First-principles data

With r2SCAN meta-GGA, we obtain for Ga3AlN2P2 (space group R3m) a DOS near E_F (about ±0.2 eV) of 0.059 states/eV per atom.
Calculations on V2CuCS2 (space group P3m1) with HSE06 hybrid DFT yield a DOS near E_F (about ±0.2 eV) of 0.275 states/eV per atom.